When In on Hf's site next to S on O's site in monoclinic HfO2 (P21/c) (charge +1, on the O site with 3 Hf at 2.04 to 2.14 Å, atom: In with 6 O at 2.05 to 2.47 Å and 1 S at 2.42 Å, part of the defect) is calculated with PBEsol ΔSCF on r²SCAN geometries (remark: such values missed their lab check, which had only other elements), the In 3d core-level binding energy shift relative to substitutional In on the Hf site in charge state -1 is 0.73 eV. We ran r²SCAN ΔSCF on a metal with a share of the trapped electrons at an O vacancy (charge 0) in amorphous mixed oxide of indium, gallium and zinc in the atomic proportions 3:2:1 (remark: not checked against measurements; a learned potential made the glass; some sites may ionize in a larger cell; some sites aren't minima in HSE06; some sites include a lasting rearrangement of the glass) and found that its In 3d XPS binding-energy shift from the element's average in the defect-free film (mean over the 9 sites 5-fold coordinated by O) is -0.38 eV. We ran HSE06 ΔSCF on r²SCAN geometries on an In atom (with a share of the trapped electrons; neighbours O at 2.10, 2.10 and 2.34 Å; H at 2.39 Å; nearest metal In at 2.78 Å; 1.41 Å from the defect) at an O vacancy holding one H (charge -1; as H on metal; the missing O was bonded to 2 In and 1 Zn; nearest metals In at 1.4 Å, In at 2.0 Å, Zn at 3.1 Å, Zn at 3.2 Å and In at 3.7 Å) in amorphous In-Zn oxide (In:Zn = 2:1) (remark: not checked against measurements; a learned potential made the glass; metals trap two of the electrons, and in HSE06 such forms are almost never as stable as charge +1; includes a lasting rearrangement of the glass; without the cell's charged background, about 0.2 eV higher per unit of positive charge) and found that its In 3d XPS binding energy shift vs. the mean over In atoms in the defect-free film is 0.16 eV. We ran PBEsol ΔSCF on HSE06 geometries on an In atom (bonded to 5 O at 2.06 to 2.44 Å and 1 F at 2.11 Å; bonded to the added F; 1.6 Å into the amorphous InGaZnO4 from the interface) at an O vacancy with added F (charge +1; 0.9 Å into the amorphous InGaZnO4 from the interface) in a stack of amorphous InGaZnO4 capped with amorphous HfO2 (remark: atoms' shifts narrowly missed their lab check; one small model of the interface; includes a wider rearrangement of the stack) and found that its ΔE_B(In 3d) referenced to the average line position inside the a-InGaZnO4 layer without the defect is -0.02 eV, its initial-state term of the In 3d XPS chemical shift, measured from the mean peak position within the amorphous InGaZnO4 layer of the model without the defect is -0.15 eV and its In 3d CLS, screening part (ref. mean line inside defect-free a-InGaZnO4) is 0.13 eV. We ran HSE06 ΔSCF on r²SCAN geometries on an In atom (neighbours O at 2.06, 2.07 and 2.10 Å; H at 1.72 Å; nearest metal Ga at 2.89 Å; 1.72 Å from the defect) at interstitial H (charge -1; as H on metal; nearest metals In at 1.7 Å, In at 2.3 Å, Ga at 3.0 Å, In at 3.1 Å and Ga at 3.1 Å) in amorphous indium-gallium oxide (1:2 In:Ga) (remark: not checked against measurements; a learned potential made the glass; usually not the lowest form at this charge; without the cell's charged background, about 0.2 eV higher per unit of positive charge) and found that its In 3d XPS binding energy shift vs. the mean over In atoms in the defect-free film is 0.19 eV. When an In atom (bonded to 1 H at 1.92 Å and 5 O at 2.06 to 2.40 Å; bonded to the added H; 6.3 Å into the amorphous InGaZnO4 from the interface) at an O vacancy with added 2 H (charge +2; 6.8 Å into the amorphous InGaZnO4 from the interface) in a stack of amorphous InGaZnO4 capped with amorphous Al2O3 is calculated with r²SCAN ΔSCF on HSE06 geometries (remark: atoms' shifts narrowly missed their lab check; one small model of the interface; includes a wider rearrangement of the stack; atoms move off their sites), the ΔE_B(In 3d) referenced to the average line position inside the a-InGaZnO4 layer without the defect is 0.84 eV. When an In atom (bonded to 1 O at 2.37 Å, 2 As at 2.77 to 2.79 Å and 1 Al at 2.79 Å; 1.4 Å from the defect's centre; 0.1 Å into the amorphous Al2O3 from the interface) at an O vacancy (charge 0; 0.8 Å into the amorphous Al2O3 from the interface) in a stack of Al2O3 on cation-terminated In0.5Ga0.5As(001) is calculated with r²SCAN ΔSCF on HSE06 geometries (remark: atoms' shifts narrowly missed their lab check; one small model of the interface; the alloy is an ordered stand-in; atoms move off their sites), the In 3d BE shift vs. the same atom without the defect is -0.50 eV. We ran HSE06 ΔSCF on r²SCAN geometries on an In atom (with a share of the trapped electrons; neighbours O at 2.14, 2.16, 2.22 and 2.56 Å; nearest metal Zn at 2.81 Å; 1.44 Å from the defect) at an O vacancy (charge 0; the missing O was bonded to 1 In and 3 Zn; nearest metals In at 1.4 Å, Zn at 1.9 Å, Zn at 2.0 Å, Zn at 2.2 Å and Zn at 3.2 Å) in amorphous In-Ga-Zn oxide (In:Ga:Zn = 2:1:3) (remark: not checked against measurements; a learned potential made the glass) and found that its In 3d XPS binding energy shift vs. the mean over In atoms in the defect-free film is -0.15 eV. When an In atom (with a share of the trapped electrons; neighbours O at 2.23, 2.25, 2.25, 2.27 and 2.35 Å; nearest metal Zn at 2.96 Å; 1.68 Å from the defect) at an O vacancy (charge 0; the missing O was bonded to 2 In and 1 Zn; nearest metals In at 1.7 Å, In at 1.9 Å, Zn at 2.0 Å, Zn at 2.9 Å and Ga at 3.6 Å) in amorphous mixed oxide of indium, gallium and zinc in the atomic proportions 2:1:2 is calculated with LAK ΔSCF on r²SCAN geometries (remark: not checked against measurements; a learned potential made the glass), the In 3d XPS binding energy shift vs. the mean over In atoms in the defect-free film is -0.51 eV. When a metal with a share of the trapped electrons at an O vacancy (charge 0) in amorphous indium-zinc oxide (1:5 In:Zn) is calculated with r²SCAN ΔSCF (remark: not checked against measurements; a learned potential made the glass; some sites may ionize in a larger cell; some sites include a lasting rearrangement of the glass), the mean In 3d core-level binding-energy shift over 11 In sites (relative to the In mean in the defect-free film) is -0.28 eV, the lowest In 3d binding energy shift among 11 In sites with respect to the In average in the defect-free film is -0.97 eV, the highest indium 3d binding-energy shift among the 11 sites occupied by indium, with that element's mean in the defect-free film taken as zero is 0.06 eV, the 1-sigma scatter of the In 3d core-electron binding energy shift (ΔCEBE) across 11 sites where the atom concerned is indium is 0.29 eV, the In 3d XPS binding-energy shift from the element's average in the defect-free film (mean over the 5 sites 3-fold coordinated by O) is -0.15 eV and the In 3d XPS binding-energy shift from the element's average in the defect-free film (mean over the 5 sites 4-fold coordinated by O) is -0.40 eV. When an In atom (with a share of the trapped electrons; neighbours O at 2.14, 2.15 and 2.21 Å; nearest metal Zn at 2.75 Å; 3.14 Å from the defect) at interstitial H (charge -1; as a hydroxyl; nearest metals Zn at 2.5 Å, Zn at 2.7 Å, In at 2.8 Å, In at 2.8 Å and In at 3.0 Å) in amorphous indium-zinc oxide (1:1 In:Zn) is calculated with r²SCAN ΔSCF (remark: not checked against measurements; a learned potential made the glass; it may ionize in a larger cell; metals trap two of the electrons, and in HSE06 such forms are almost never as stable as charge +1; without the cell's charged background, about 0.2 eV higher per unit of positive charge), the In 3d XPS binding energy shift vs. the mean over In atoms in the defect-free film is -0.12 eV. When an In atom (neighbours O at 2.07, 2.14, 2.19, 2.25, 2.29, 2.37 and 2.55 Å; nearest metal In at 3.02 Å) in amorphous mixed oxide of indium, gallium and zinc in the atomic proportions 4:1:1 (defect-free, quenched sample 7) is calculated with HSE06 ΔSCF on r²SCAN geometries (remark: not checked against measurements; a learned potential made the glass), the In 3d XPS binding energy shift vs. the mean over In atoms in the defect-free film is -0.09 eV.